Simulation summary

crystal, space group, system, functional, remark, result
cubic tantalum(IV) carbide (TaC), "Fm-3m, #225", "Al diffusing by the vacancy mechanism, on the C sublattice, in a pair with one C vacancy", HSE06 on r²SCAN geometries, not checked against measurements; a hybrid on so coarse a k-mesh is unreliable in a metal; activation energies built on it missed their lab check, migration barrier (in all three dimensions) 2.23 eV
InF3(01-12) surface, -, "reaction In* + 3 F* + Hacac(g) → In vacancy + InF2(acac)(g) + HF(g) at a top In atom (originally bonded to 6 F), cell area 1.17 nm²", RPBE//r²SCAN+rVV10, r2SCAN+rVV10 missed its lab check on which materials etch, overall reaction energy per atom removed 2.71 eV
"a single Co adatom on Si(100)-(2×1), with one H on each dimer atom", -, -, PBEsol, "the same calculation in r2SCAN+rVV10 missed its lab check on metal adatoms; it lies within the top layers, so is no ordinary adatom", adsorption energy from the free atom (negative if bound) -4.933 eV
amorphous GaZnO_x (Ga/Zn = 1/2), -, "O atom (bonded to 1 Ga and 2 Zn; 1.73 Å from the defect) at interstitial H (charge +1; as a hydroxyl; nearest metals Ga at 2.4 Å, Zn at 2.4 Å, Zn at 2.4 Å, Zn at 2.7 Å and Zn at 2.9 Å)", r2SCAN, "not checked against measurements; a learned potential made the glass; includes a lasting rearrangement of the glass; without the cell's charged background, about 0.2 eV higher per unit of positive charge; with the core hole its sign may differ", initial-state O 1s binding-energy shift (relative to its element's mean in the defect-free film) 0.30 eV; initial-state O 1s binding-energy shift (relative to the same atom without the defect) 0.48 eV
gaseous GeMe2Cl2⁺, -, "doublet, cation of: dichlorodimethylgermane", ωB97X-D3(BJ), -, shortest Ge-C distance (center to ligand) 1.921 Å; longest Ge-C distance (center to ligand) 2.274 Å; Ge-Cl distance (center to ligand) 2.080 Å; C-Ge-C angle 103 degrees; smallest C-Ge-Cl angle 98 degrees; largest C-Ge-Cl angle 119 degrees
gaseous CoH(chd), -, "name: (1,3-cyclohexadiene)hydridocobalt", ωB97M-V without VV10//ωB97X-D3(BJ), -, dipole moment 3.12 D
monoclinic ZrO2, P21/c, "interstitial H next to interstitial H, charge 0, C1 symmetry, atom: the other of the defect's two H, with 1 H and 2 Zr as neighbours", r2SCAN, -, "on-site force constant (stiffest axis, with all other atoms held) 34.5 eV/Å²; on-site force constant (middle axis, with all other atoms held) 5.34 eV/Å²; on-site force constant (softest axis, with all other atoms held) 1.41 eV/Å²; harmonic zero-point energy with H less that with D 76 meV"
the reaction SiCl3F* → SiCl2F* + Cl* on Si-terminated Mo5Si3(110), -, -, harmonic transition-state theory on r²SCAN+rVV10//rev-vdW-DF2, the same calculation in rev-vdW-DF2 missed its lab check on barriers, "log10 of the forward rate constant in s⁻¹ (200 °C) 5.0; log10 of the forward rate constant in s⁻¹ (300 °C) 6.3; log10 of the forward rate constant in s⁻¹ (400 °C) 7.1; log10 of the backward rate constant in s⁻¹ (300 °C, per site at unit coverages) -5.8; log10 of the reaction probability per collision from the gas (300 °C) -6.6"
amorphous InGaZnO4 (cooled at 3 K/ps), -, "In atom (bonded to 6 O; to 5 O without the defect; 3.09 Å from the defect) at an O vacancy (charge 0; the missing O was bonded to 3 In and 1 Zn; nearest metals Zn at 1.7 Å, In at 1.8 Å, In at 2.6 Å, In at 3.1 Å and In at 3.3 Å)", r2SCAN, "such values missed their lab check, which had only other elements; a learned potential made the glass", quadrupole coupling C_Q of ¹¹⁵In 273 MHz; field-gradient asymmetry η 0.70
amorphous Al2O3 with 7.2 OH per nm², -, "reaction O-H* + Hf(NMe2)4 → O-Hf(NMe2)3* + HNMe2 (Hf(NMe2)4 = tetrakis(dimethylamido)hafnium) at a full inhibitor layer of bis(dimethylamino)dimethylsilane (bound by SiMe2(NMe2)2 + H* → SiC4H12N* + C2H7N; 1.8 per nm²), less one molecule per cell,, 1.11 nm² cell", HSE06-D3(BJ)//r²SCAN+rVV10, not checked against measurements; one patch of a glass that a learned potential made; the slab has a lower form, transition-state energy (relative to the separated reactants) -1.57 eV
"Ar–Nb pair (neutral atoms, isolated)", -, "head-on impact, CM-frame energies, lowest electronic state obtained", scalar-relativistic r²SCAN, not checked against measurements, distance of closest approach (at 1 eV) 2.161 Å; distance of closest approach (at 3 eV) 1.939 Å; distance of closest approach (at 10 eV) 1.658 Å; distance of closest approach (at 30 eV) 1.373 Å; distance of closest approach (at 100 eV) 1.061 Å; distance of closest approach (at 300 eV) 0.807 Å
adsorbed Cu monomer on clean HfO2(-111) (monoclinic phase), -, -, HSE06//r²SCAN+rVV10, the same calculation in r2SCAN+rVV10 missed its lab check on barriers, hopping diffusion barrier in the easiest direction 0.672 eV
the second transition state in the aqueous cleavage of the Ge-Si bond of GeH(SiH3)2-SiH3 (a cluster model of SiGe) by OH⁻, -, "3 further explicit waters, etchant at 1 mol/L, direct path with no adduct; at this point: H transfer", ωB97M-V/SMD//B3LYP-D4, -, intrinsic atomic orbital charge on the central Ge 0.46 e; intrinsic atomic orbital charge on the leaving Si 0.03 e
"free-standing TiO2(100) thin film (rutile, P42/mnm, 6 cation layers)", -, "2×2 cell, with 1 × (O replaced by 2 F) on each face per 54 Å² cell", r²SCAN+rVV10, not checked against measurements; the k-mesh can miss a band edge, ionisation energy (face with the higher vacuum level) 8.15 eV; ionisation energy (face with the lower vacuum level) 8.12 eV; electron affinity (face with the higher vacuum level) 5.54 eV; electron affinity (face with the lower vacuum level) 5.51 eV; calculated band gap (counting any surface states) 2.61 eV
one Ni atom on free-standing graphene with a six-atom hole (one ring), -, -, RPBE on r²SCAN+rVV10 geometries, the same calculation in r2SCAN+rVV10 missed its lab check, "binding energy (at its deepest site, against the free atom, positive if bound) 6.22 eV; energy relative to an adatom on the pristine sheet (at its deepest site) -5.47 eV"
bare (111) face of copper, -, "reaction benzotriazole → C6H4N3* + H* (by N-H scission), supercell area of 0.88 nm²", RPBE//r²SCAN+rVV10, not checked against measurements, reaction energy (from the separated reactants to the adsorbed products) 0.20 eV
the reaction Si3H8* + Cl* → SiH3SiH2SiH2* + HCl* on Si-terminated tetragonal MoSi2(112), -, -, harmonic transition-state theory on r²SCAN+rVV10//rev-vdW-DF2, the same calculation in rev-vdW-DF2 missed its lab check on barriers, "log10 of the forward rate constant in s⁻¹ (200 °C, per site at unit coverages) -2.5; log10 of the forward rate constant in s⁻¹ (300 °C, per site at unit coverages) 0.1; log10 of the forward rate constant in s⁻¹ (400 °C, per site at unit coverages) 1.9; log10 of the backward rate constant in s⁻¹ (300 °C, per site at unit coverages) 5.0"
"aqueous conversion of [SrF(OH)(H2O)6] (distorted dodecahedral, singlet) to [SrF(OH)(H2O)5] (capped trigonal prismatic, singlet)", -, any H2O consumed or released counted as liquid water, ωB97M-V/SMD//B3LYP-D4 with no outer waters, not checked against measurements, standard Gibbs energy change at 25 °C 3.1 kJ/mol
an O vacancy in a stack of amorphous SiO2 between Ru(0001) electrodes with 1.1 more O per nm², -, "6.4 Å from the electrode's outer plane at interface 2, in the amorphous SiO2, at a site bonded to 2 Si, 10.5×10¹³ per cm²", LAK, one site in one model; not checked against measurements, formation energy at the electrode's Fermi level (against O2 molecules) 5.64 eV; scavenging energy to move this site's O into the electrode (negative if favourable) (between the electrode's inner atoms) 6.51 eV; energy to move this site's O to the nearer interface (negative if favourable) 2.77 eV
the gas-phase ion-pair formation e⁻ + Ta(NtBu)H → Ta(NtBu)⁺ + H⁻ + e⁻, -, -, r²SCAN-D4//ωB97X-D3(BJ), not checked against measurements; a ground state's spin is unsure; lacks the spin-orbit correction, thermochemical threshold energy at 0 K 8.78 eV
amorphous InZnO_x (In/Zn = 1/3), -, "O atom (neighbours Zn at 1.90 Å (which has 4 O), Zn at 2.04 Å (5 O), In at 2.09 Å (5 O), Zn at 2.22 Å (5 O)), quenched structure 2, no defects, broadening of 1 eV, energy axis shifted so the ZnO peak matches experiment", r²SCAN with a full core hole, such values missed their lab check; a learned potential made the glass, onset of the O K-edge absorption (where the cross-section reaches 0.25 Mb) 531.66 eV; centroid of the O K-edge absorption (over 528 to 548 eV) 538.52 eV; peak energy of the O K-edge absorption (1st of 2 peaks) 533.4 eV; peak energy of the O K-edge absorption (2nd of 2 peaks) 538.9 eV
reaction of the HF2⁻ anion with Si(OH)F2–OSi(OH)3 (model compound for SiO2) that cleaves the Si–O linkage in water, -, "plus 3 explicit H2O, etchant conc. 1 M, proceeding associatively on a path other than the lowest found", PBE0-D3(BJ)/SMD//B3LYP-D4, this method missed its lab check, Gibbs energy barrier at 25 °C (largest rise from the reactants or any minimum reached first) 53.9 kJ/mol
uncovered Mo(211) substrate, -, "recoil ejection of Mo from the surface, kick along the outward normal to the Mo atom, which has 8 Mo-Mo bonds to the surface and is outermost, 0.97 nm² cell at 0 K", r²SCAN molecular dynamics, not checked against measurements, outward kinetic energy left to the Mo once it has escaped (estimated after a recoil of 7.444 eV) 0.31 eV; outward kinetic energy left to the Mo once it has escaped (estimated after a recoil of 9.891 eV) 2.80 eV
solid Ba(diglyme)(C2H12B2N)2 (C2H12B2N has SMILES [BH3-][N+]([BH3-])(C)C), -, "molecular crystal, space group Pnma, 4 formula units per primitive cell, hypothetical packing copied from the Ca analogue", r²SCAN-D4//rev-vdW-DF2, the same calculation in rev-vdW-DF2 missed its lab check on differences between like compounds, static sublimation energy (no vibrations) 128.9 kJ/mol; sublimation enthalpy at 298 K (estimated as the static energy minus 2RT) 123.9 kJ/mol; D4 dispersion part of the static sublimation energy 69.5 kJ/mol
rhombohedral calcium disilicide (CaSi2), "R-3m, #166", Si interstitial (Si_i), PBEsol + dilute-defect thermodynamics, not checked against measurements, effective formation energy at low temperature (stoichiometric crystal) 1.73 eV
amorphous In-Ga-Zn oxide (In:Ga:Zn = 1:1:2), -, "O atom (bonded to 3 In and 1 Ga; 3.28 Å from the defect) at an O vacancy holding one H (charge -1; as H on metal; the missing O was bonded to 3 In and 1 Zn; nearest metals Zn at 1.9 Å, In at 2.2 Å, In at 2.6 Å, In at 3.1 Å and Zn at 3.7 Å)", r2SCAN, "not checked against measurements; a learned potential made the glass; metals trap two of the electrons, and in HSE06 such forms are almost never as stable as charge +1; includes a lasting rearrangement of the glass; without the cell's charged background, about 0.2 eV higher per unit of positive charge; with the core hole its sign may differ", initial-state O 1s binding-energy shift (relative to its element's mean in the defect-free film) 0.59 eV; initial-state O 1s binding-energy shift (relative to the same atom without the defect) -0.12 eV
one Sr atom on free-standing graphene with a six-atom hole (one ring), -, -, HSE06+rVV10 on r²SCAN+rVV10 geometries, the same calculation in r2SCAN+rVV10 missed its lab check, "binding energy (at its deepest site, against the free atom, positive if bound) 6.44 eV; energy relative to an adatom on the pristine sheet (at its deepest site) -5.42 eV"
(110)-oriented Ge slab with each top Ge atom singly terminated by H, -, "recoil ejection of GeH from the surface, GeH group with 3 Ge–Ge bonds to the solid and its Ge at 1.26 Å below the outermost atom, launched as a whole along the outward normal, 1.36 nm² surface cell, T = 0 K", r2SCAN, this method missed its lab check on differences between elements' cohesive energies, frozen-atom removal energy (to take neutral GeH far away with every atom frozen) 6.09 eV
interstitial H near the orthorhombic Hf0.5Zr0.5O2(100)/amorphous SiO2 interface, -, "host a-SiO2, depth from interface 1: 0.9 Å, bonded neighbors: 1 O at q = +1, 1 Si at q = -1", r2SCAN, "one site in one model; one charge is only metastable; the H stays a proton, with its electrons on the stack's own atoms; the same calculation in HSE06 missed its lab check", transition level above valence band of orthorhombic Hf0.5Zr0.5O2 (+1/0) 4.71 eV
hexagonal PtPb, "P6_3/mmc, #194", r2SCAN-optimized geometry, r²SCAN + Boltzmann transport with a constant mean free path, this method missed its lab check; the mean Hall coefficient's sign depends on the scattering that is assumed, ordinary weak-field Hall coefficient at 295 K (negative if electron-like) (field along a) -0.477 ×10⁻¹⁰ m³/C; ordinary weak-field Hall coefficient at 295 K (negative if electron-like) (field along c) -0.745 ×10⁻¹⁰ m³/C; ordinary weak-field Hall coefficient at 295 K (negative if electron-like) (averaged over directions) -0.566 ×10⁻¹⁰ m³/C
SiO2 on Si3N4, -, N atom (bonded to 3 Si at 1.70 to 1.71 Å; 3.3 Å from the defect's centre; 5.6 Å into the amorphous Si3N4 from the interface) at a Si dangling bond (backed by three N) (charge -1; 6.9 Å into the amorphous Si3N4 from the interface) in a stack, r²SCAN ΔSCF on HSE06 geometries, atoms' shifts narrowly missed their lab check; one small model of the interface, core-level N 1s binding-energy shift (relative to the mean line inside the amorphous Si3N4 without the defect) -0.76 eV
subsurface interstitial O under the Si-terminated MnP-type RhSi(011) surface, -, "axes b < a < c, 1.3 O atoms/nm², most stable site up to 2.15 Å deep", RPBE on rescaled rev-vdW-DF2 geometries, the same calculation in rev-vdW-DF2 missed its lab check on pure metals, "absorption energy (O taken from gaseous H2O minus H2, negative if exothermic) 2.40 eV; energy relative to O on the surface 1.99 eV"